First-principles data

At the HSE06 on r²SCAN geometries level, an In atom (bonded to 5 O and 1 H; to 6 O without the defect; 2.21 Å from the defect) at an O vacancy holding one H (charge +1; as H on metal; the missing O was bonded to 4 In; nearest metals In at 2.2 Å, In at 2.4 Å, In at 2.6 Å, In at 2.7 Å and Ga at 2.9 Å) in amorphous In-Ga-O with In:Ga = 3:1 (remark: such values missed their lab check, which had only other elements; a learned potential made the glass) shows a quadrupole coupling C_Q of ¹¹⁵In of -284 MHz.

At the r²SCAN level, an In atom (bonded to 6 O; 3.92 Å from the defect) at interstitial H (charge +1; as a hydroxyl; nearest metals Ga at 2.5 Å, In at 2.6 Å, In at 2.8 Å, In at 2.8 Å and In at 3.1 Å) in amorphous indium gallium zinc oxide with an atomic ratio of In:Ga:Zn = 2:3:1 (remark: such values missed their lab check, which had only other elements; a learned potential made the glass; the sign means little, as η is near 1) shows a quadrupole coupling C_Q of ¹¹⁵In of -74 MHz and a field-gradient asymmetry η of 0.94.

According to LAK on r²SCAN geometries, an In atom (bonded to 5 O; 3.82 Å from the defect) at an O vacancy (charge +2; the missing O was bonded to 1 In and 2 Zn; nearest metals Zn at 2.0 Å, Zn at 2.1 Å, In at 2.3 Å, Zn at 3.2 Å and In at 3.6 Å) in amorphous In-Zn-O with In:Zn = 5:1 (remark: such values missed their lab check, which had only other elements; a learned potential made the glass) has a quadrupole coupling C_Q of ¹¹⁵In of -174 MHz.

According to LAK on r²SCAN geometries, an In atom (bonded to 6 O; 2.60 Å from the defect) at interstitial H (charge -1; as a hydroxyl; nearest metals Ga at 2.6 Å, Ga at 2.6 Å, In at 2.6 Å, Ga at 2.6 Å and In at 2.7 Å) in amorphous In-Ga-Zn oxide (In:Ga:Zn = 3:2:1) (remark: such values missed their lab check, which had only other elements; a learned potential made the glass; it may ionize in a larger cell; metals trap two of the electrons, and in HSE06 such forms are almost never as stable as charge +1; the sign means little, as η is near 1) has a quadrupole coupling C_Q of ¹¹⁵In of 229 MHz.

According to r²SCAN, an In atom (bonded to 5 O; to 6 O without the defect; 2.63 Å from the defect) at an O vacancy (charge 0; the missing O was bonded to 2 In and 2 Zn; nearest metals Zn at 1.4 Å, Zn at 1.5 Å, In at 2.4 Å, In at 2.6 Å and Zn at 3.6 Å) in amorphous indium gallium zinc oxide with an atomic ratio of In:Ga:Zn = 3:1:1 (remark: such values missed their lab check, which had only other elements; a learned potential made the glass) has a quadrupole coupling C_Q of ¹¹⁵In of 174 MHz and a field-gradient asymmetry η of 0.43.

At the LAK on r²SCAN geometries level, an In atom (bonded to 6 O at 2.09 to 2.36 Å) in amorphous indium gallium zinc oxide with an atomic ratio of In:Ga:Zn = 2:1:3 (quenched sample no. 5, free of defects) (remark: such values missed their lab check, which had only other elements; a learned potential made the glass) shows a quadrupole coupling C_Q of ¹¹⁵In of -206 MHz.

According to r²SCAN, an In atom (bonded to 5 O; to 6 O without the defect; 3.37 Å from the defect) at an O vacancy with one H 3.9 Å away (charge -1; as H on metal; the missing O was bonded to 2 In and 1 Ga; the metals nearest to the vacant site are In at 1.6 Å, In at 2.0 Å, In at 2.9 Å, In at 3.5 Å and Ga at 3.5 Å) in amorphous InGaZnO4 with a low mass density of 5.24 g cm⁻³ (remark: such values missed their lab check, which had only other elements; a learned potential made the glass; metals trap two of the electrons, and in HSE06 such forms are almost never as stable as charge +1) has a quadrupole coupling C_Q of ¹¹⁵In of 282 MHz and a field-gradient asymmetry η of 0.69.

According to LAK on r²SCAN geometries, an In atom (bonded to 6 O; 3.84 Å from the defect) at an O vacancy holding two H (charge 0; as two H on metals; the missing O was bonded to 3 In and 1 Zn; nearest metals In at 2.0 Å, In at 2.1 Å, In at 2.4 Å, Zn at 2.7 Å and In at 3.3 Å) in amorphous In-Zn oxide (In:Zn = 2:1) (remark: such values missed their lab check, which had only other elements; a learned potential made the glass) has a quadrupole coupling C_Q of ¹¹⁵In of 315 MHz.

At the r²SCAN level, an In atom (bonded to 6 O; 3.32 Å from the defect) at an O vacancy holding one H (charge -1; as H on metal; the missing O was bonded to 2 In and 2 Ga; nearest metals In at 1.9 Å, Ga at 2.1 Å, In at 2.2 Å, Ga at 2.3 Å and Ga at 3.4 Å) in amorphous In-Ga-O with In:Ga = 2:1 (remark: such values missed their lab check, which had only other elements; a learned potential made the glass; it may ionize in a larger cell; metals trap two of the electrons, and in HSE06 such forms are almost never as stable as charge +1; includes a lasting rearrangement of the glass) shows a quadrupole coupling C_Q of ¹¹⁵In of -155 MHz and a field-gradient asymmetry η of 0.60.

At the r²SCAN with semicore states level, an In atom (bonded to 5 O at 2.07 to 2.24 Å) in am-In2O3 (quenched sample no. 7, free of defects) (remark: such values missed their lab check, which had only other elements; a learned potential made the glass) shows a quadrupole coupling C_Q of ¹¹⁵In of 217 MHz.

According to r²SCAN with semicore states, an In atom (bonded to 5 O at 2.09 to 2.21 Å) in amorphous In-Ga-Zn oxide (In:Ga:Zn = 5:1:3) (defect-free, quenched sample 5) (remark: such values missed their lab check, which had only other elements; a learned potential made the glass) has a quadrupole coupling C_Q of ¹¹⁵In of 250 MHz.

At the r²SCAN level, an In atom (bonded to 6 O; 2.78 Å from the defect) at interstitial H (charge +1; as a hydroxyl; nearest metals Ga at 2.3 Å, Ga at 2.4 Å, In at 2.8 Å, Ga at 3.0 Å and Ga at 3.0 Å) in amorphous In-Ga-O with In:Ga = 1:2 (remark: such values missed their lab check, which had only other elements; a learned potential made the glass) shows a quadrupole coupling C_Q of ¹¹⁵In of 226 MHz and a field-gradient asymmetry η of 0.23.